Relaxed structures from a DFT study of interstitial Zn in GaAl3P4 (P-43m)

They can include metastable forms and reference structures, such as a clean host or a free molecule. Learned potentials proposed many of the starting structures, and made any amorphous part.

A periodic cell (Al18Ga6P24Zn, charge +1, net moment 1 μB), relaxed in HSE06:
49
Lattice="-5.4726 -5.4726 5.4726 -5.4726 5.4726 5.4726 -5.4726 0 -10.9453" pbc="T T T"
P -6.864 1.364 -6.852
Al -8.223 -2.723 -5.539
Ga -5.415 0.071 -5.532
Al -8.218 2.733 -5.481
P -9.609 -4.139 -4.134
P -6.811 -1.33 -4.134
P -9.594 1.384 -4.121
Al -11.015 -2.73 -2.746
Zn -8.205 -2.746 -2.736
Al -2.731 -0.006 -2.731
Al -8.209 0.086 -2.74
Al -10.954 2.735 -2.744
P -12.325 1.373 -1.383
P -6.828 1.383 -1.355
P -9.583 4.075 -1.363
P -4.094 -1.353 -1.35
P -9.606 -1.329 -1.346
Ga -5.465 0.005 0.006
Al -8.204 2.732 0.007
Al -8.198 -2.724 0.063
Ga -11.005 0.07 0.056
P -9.568 -4.097 1.382
P -12.309 -1.396 1.36
P -6.825 -1.352 1.382
P -1.393 -1.386 1.378
P -9.559 1.362 1.378
P -4.105 1.371 1.363
P -6.852 4.089 1.385
Al -10.939 -2.737 2.742
Al -5.476 -2.745 2.737
Al -13.683 -0.075 2.735
Al -2.754 -0.004 2.722
Al -10.876 2.744 2.744
Al -5.476 2.722 2.735
Al -8.195 -0.003 2.752
P -6.844 -4.111 4.096
P -9.556 -1.386 4.096
P -4.128 -1.352 4.091
P -12.28 1.332 4.131
P -6.844 1.372 4.108
P -4.1 4.088 4.086
Ga -5.537 5.39 5.412
Al -8.204 -2.749 5.473
Ga -10.883 -0.083 5.535
Ga -5.486 0.005 5.466
Al -8.219 2.724 5.474
P -6.855 -1.353 6.824
P -9.578 1.362 6.852
Al -8.219 -0.007 8.205

A periodic cell (Al18Ga6P24Zn), relaxed in HSE06:
49
Lattice="-5.4726 -5.4726 5.4726 -5.4726 5.4726 5.4726 -5.4726 0 -10.9453" pbc="T T T"
Al -8.149 -0.032 -8.211
P -9.516 -1.406 -6.862
P -6.796 1.363 -6.866
Al -8.141 -2.751 -5.498
Ga -10.863 -0.048 -5.468
Ga -5.448 0.001 -5.487
Al -8.153 2.715 -5.479
P -9.511 -4.105 -4.128
P -12.259 -1.397 -4.117
P -6.791 -1.386 -4.116
P -9.513 1.345 -4.112
P -12.259 4.086 -4.122
Al -10.89 -2.76 -2.76
Al -13.613 -0.008 -2.765
Al -2.633 0.002 -2.802
Al -10.895 2.717 -2.768
Al -8.163 -0.03 -2.745
P -3.867 -1.565 -1.569
P -9.52 -1.413 -1.393
P -6.775 1.337 -1.413
P -12.257 1.353 -1.396
P -9.57 4.146 -1.433
P -14.957 -1.341 -1.348
Zn -5.146 -0.279 -0.247
Al -8.224 2.788 -0.086
Al -8.157 -2.771 -0.018
Ga -16.363 -0.003 0.002
Ga -10.904 -0.046 -0.049
Ga -6.589 1.147 1.126
P -12.257 -1.396 1.347
P -6.773 -1.424 1.342
P -9.538 1.313 1.303
P -6.757 4.112 1.311
P -9.532 -4.126 1.35
P -4.021 1.334 1.361
Al -10.894 -2.763 2.716
Al -5.414 -2.773 2.723
Al -13.619 -0.006 2.692
Al -10.89 2.671 2.659
Al -8.213 -0.076 2.776
Al -5.373 2.773 2.781
P -6.786 -4.123 4.098
P -9.558 -1.429 4.129
P -6.748 1.299 4.11
P -12.262 1.358 4.064
Ga -10.885 0.025 5.445
Al -8.151 -2.768 5.47
Al -8.093 2.668 5.45
P -9.502 1.359 6.817

A periodic cell (Al18Ga6P24Zn, charge +2), relaxed in DD-RSH-CAM:
49
Lattice="-5.4726 -5.4726 5.4726 -5.4726 5.4726 5.4726 -5.4726 0 -10.9453" pbc="T T T"
P -6.891 1.348 -6.853
Al -8.231 -2.741 -5.587
Ga -5.424 0.052 -5.551
Al -8.243 2.724 -5.492
P -9.61 -4.136 -4.135
P -6.832 -1.368 -4.134
P -4.121 1.349 -4.085
P -9.604 1.367 -4.13
Al -11.066 -2.743 -2.757
Al -8.223 0.086 -2.75
Al -10.964 2.723 -2.767
Zn -8.222 -2.761 -2.748
Al -2.738 -0.015 -2.74
Al -5.485 2.723 -2.731
P -9.611 -1.368 -1.364
P -4.09 -1.37 -1.363
P -12.326 1.349 -1.41
P -6.843 1.366 -1.367
P -9.597 4.053 -1.373
Ga -5.475 -0.011 -0.004
Al -8.202 2.724 -0.006
Al -8.215 -2.743 0.089
Ga -11.021 0.052 0.051
P -12.323 -1.416 1.348
P -6.842 -1.367 1.377
P -1.396 -1.388 1.369
P -9.555 1.348 1.355
P -4.116 1.363 1.357
P -6.863 4.083 1.374
Al -5.487 -2.753 2.723
Al -13.696 -0.11 2.725
Al -8.205 -0.01 2.742
Al -2.768 -0.013 2.706
Al -10.851 2.73 2.732
Al -5.485 2.71 2.723
P -6.865 -4.098 4.084
P -9.576 -1.389 4.075
P -4.133 -1.368 4.07
P -12.306 1.336 4.109
P -6.855 1.366 4.09
P -4.108 4.083 4.074
Ga -5.563 5.386 5.384
Al -8.234 -2.757 5.461
Ga -10.881 -0.088 5.534
Ga -5.498 -0.01 5.45
Al -8.213 2.715 5.46
P -6.882 -1.37 6.811
P -9.582 1.373 6.837
Al -8.235 -0.015 8.186

A periodic cell (Al18Ga6P24Zn, charge +1, net moment 1 μB), relaxed in DD-RSH-CAM:
49
Lattice="-5.4726 -5.4726 5.4726 -5.4726 5.4726 5.4726 -5.4726 0 -10.9453" pbc="T T T"
P -6.872 1.366 -6.854
Al -8.22 -2.727 -5.55
Ga -5.412 0.075 -5.537
Al -8.22 2.732 -5.479
P -9.611 -4.14 -4.136
P -6.813 -1.329 -4.133
P -9.594 1.385 -4.118
Al -11.026 -2.731 -2.745
Zn -8.207 -2.746 -2.736
Al -2.726 -0.006 -2.726
Al -8.21 0.096 -2.738
Al -10.955 2.735 -2.745
P -4.091 -1.357 -1.354
P -12.327 1.371 -1.391
P -6.828 1.385 -1.356
P -9.58 4.071 -1.368
P -9.605 -1.33 -1.345
Ga -5.46 0.006 0.009
Al -8.202 2.732 0.005
Al -8.201 -2.728 0.076
Ga -11.007 0.075 0.061
P -9.567 -4.1 1.392
P -12.311 -1.401 1.364
P -6.827 -1.355 1.385
P -1.395 -1.387 1.381
P -9.55 1.365 1.379
P -4.1 1.377 1.371
P -6.859 4.083 1.391
Al -10.939 -2.736 2.745
Al -5.475 -2.744 2.736
Al -13.682 -0.081 2.735
Al -2.754 -0.004 2.719
Al -10.867 2.741 2.742
Al -5.475 2.725 2.736
Al -8.196 -0.005 2.753
P -6.848 -4.102 4.096
P -9.553 -1.389 4.094
P -4.123 -1.355 4.087
P -12.281 1.333 4.135
P -6.85 1.377 4.101
P -4.092 4.083 4.082
Ga -5.54 5.385 5.403
Al -8.207 -2.747 5.474
Ga -10.881 -0.089 5.541
Ga -5.489 0.006 5.461
Al -8.215 2.727 5.472
P -6.859 -1.355 6.827
P -9.574 1.371 6.849
Al -8.224 -0.006 8.199

A periodic cell (Al18Ga6P24Zn), relaxed in DD-RSH-CAM with forces of up to 0.14 eV/Å left:
49
Lattice="-5.4726 -5.4726 5.4726 -5.4726 5.4726 5.4726 -5.4726 0 -10.9453" pbc="T T T"
Al -8.15 -0.031 -8.211
P -9.514 -1.409 -6.867
P -6.799 1.368 -6.87
Al -8.141 -2.749 -5.499
Ga -10.862 -0.049 -5.47
Ga -5.45 0.003 -5.486
Al -8.151 2.716 -5.477
P -9.508 -4.099 -4.126
P -12.262 -1.399 -4.115
P -6.794 -1.389 -4.113
P -9.511 1.348 -4.11
P -12.264 4.083 -4.121
Al -10.89 -2.758 -2.76
Al -13.61 -0.005 -2.764
Al -2.629 0.002 -2.806
Al -10.897 2.718 -2.77
Al -8.164 -0.029 -2.745
P -3.85 -1.582 -1.587
P -9.516 -1.416 -1.395
P -6.783 1.343 -1.411
P -12.257 1.357 -1.396
P -9.573 4.15 -1.44
P -14.95 -1.337 -1.345
Zn -5.137 -0.286 -0.256
Al -8.231 2.795 -0.09
Al -8.156 -2.772 -0.016
Ga -16.365 0 0.004
Ga -10.902 -0.047 -0.049
Ga -6.592 1.148 1.128
P -6.78 -1.423 1.348
P -9.53 1.314 1.304
P -6.758 4.103 1.313
P -9.53 -4.124 1.354
P -12.258 -1.398 1.351
P -4.023 1.34 1.369
Al -10.896 -2.765 2.717
Al -5.416 -2.773 2.722
Al -13.619 -0.004 2.69
Al -10.89 2.667 2.655
Al -8.22 -0.08 2.783
Al -5.369 2.78 2.789
P -6.789 -4.12 4.095
P -9.561 -1.437 4.133
P -6.749 1.299 4.102
P -12.265 1.36 4.061
Ga -10.887 0.025 5.446
Al -8.09 2.663 5.449
Al -8.152 -2.77 5.473
P -9.5 1.361 6.821

A periodic cell (Al18Ga6P24Zn, charge +1, net moment 1 μB), relaxed in HSE06:
49
Lattice="-5.4726 -5.4726 5.4726 -5.4726 5.4726 5.4726 -5.4726 0 -10.9453" pbc="T T T"
P -6.816 -1.347 -9.554
Al -8.197 -0.006 -8.186
P -9.555 -1.389 -6.841
P -6.838 1.368 -6.842
Ga -10.932 -5.462 -5.462
Al -8.202 -2.751 -5.468
Ga -5.481 0.003 -5.48
Al -8.211 2.724 -5.478
Ga -10.881 -0.08 -5.407
P -9.573 -4.108 -4.106
P -12.321 -1.389 -4.09
P -6.856 -1.349 -4.119
P -9.571 1.367 -4.097
Al -10.942 -2.752 -2.739
Al -5.55 -2.729 -2.749
Al -13.672 -0.007 -2.737
Al -8.222 -0.005 -2.739
Al -2.736 0.095 -2.732
Al -10.948 2.72 -2.731
P -6.86 -4.102 -1.374
P -9.567 -1.391 -1.388
P -12.323 1.357 -1.374
P -6.848 1.374 -1.387
P -9.595 4.121 -1.389
P -15.035 -1.347 -1.349
P -4.134 -1.332 -1.344
Ga -11.002 -0.082 -0.064
Al -8.218 2.75 -0.076
Al -8.22 -2.741 -0.006
Ga -5.529 0.076 0.061
P -9.608 1.332 1.334
P -6.815 4.146 1.342
P -9.594 -4.089 1.359
P -12.337 -1.387 1.371
P -6.832 -1.401 1.36
P -4.081 1.367 1.388
Al -10.954 -2.73 2.728
Al -5.46 -2.736 2.744
Al -8.204 -0.08 2.731
Al -13.687 -0.002 2.721
Zn -8.208 2.737 2.742
Al -5.397 2.748 2.748
P -6.824 -4.083 4.122
P -9.576 -1.393 4.105
P -6.809 1.332 4.131
Ga -10.886 0.07 5.413
Al -8.205 -2.738 5.481
Al -8.189 2.753 5.547
P -9.564 1.379 6.85

A periodic cell (Al18Ga6P24Zn, charge +1, net moment 1 μB), relaxed in DD-RSH-CAM:
49
Lattice="-5.4726 -5.4726 5.4726 -5.4726 5.4726 5.4726 -5.4726 0 -10.9453" pbc="T T T"
P -6.819 -1.352 -9.55
Al -8.196 -0.006 -8.186
P -9.553 -1.393 -6.848
P -6.842 1.373 -6.848
Ga -10.931 -5.463 -5.459
Al -8.203 -2.748 -5.469
Ga -5.486 0.004 -5.48
Al -8.21 2.724 -5.477
Ga -10.879 -0.085 -5.405
P -9.566 -4.103 -4.101
P -12.327 -1.392 -4.085
P -6.86 -1.354 -4.113
P -9.569 1.371 -4.094
Al -10.942 -2.75 -2.74
Al -5.553 -2.732 -2.746
Al -13.669 -0.007 -2.733
Al -8.223 -0.004 -2.741
Al -2.733 0.099 -2.733
Al -10.947 2.722 -2.73
P -6.869 -4.1 -1.377
P -9.56 -1.396 -1.392
P -12.324 1.363 -1.374
P -6.849 1.375 -1.393
P -9.594 4.119 -1.389
P -15.029 -1.35 -1.35
P -4.133 -1.331 -1.345
Ga -11.002 -0.087 -0.068
Al -8.216 2.748 -0.081
Al -8.219 -2.741 -0.002
Ga -5.531 0.081 0.063
P -9.608 1.333 1.333
P -6.814 4.145 1.339
P -9.593 -4.088 1.362
P -12.339 -1.389 1.373
P -6.834 -1.403 1.364
P -4.077 1.371 1.392
Al -10.953 -2.73 2.727
Al -5.46 -2.738 2.743
Al -8.206 -0.084 2.733
Al -13.689 -0.006 2.72
Zn -8.207 2.736 2.74
Al -5.394 2.749 2.75
P -6.824 -4.08 4.12
P -9.575 -1.399 4.106
P -6.808 1.331 4.131
Ga -10.884 0.076 5.41
Al -8.205 -2.739 5.481
Al -8.19 2.752 5.549
P -9.559 1.38 6.855
